First-principles data

Crystal  Symmetry  Case  Method  Remark  net μ$_{spin}$ per cell [μB]  Largest on-site spin moment [μB]
rhombohedral CoAuS$_{2}$  R$\bar{3}$m, No. 166  nickel at the cobalt position, 1 out of 7  DFT-PBEsol  doubtful  0.173  0.069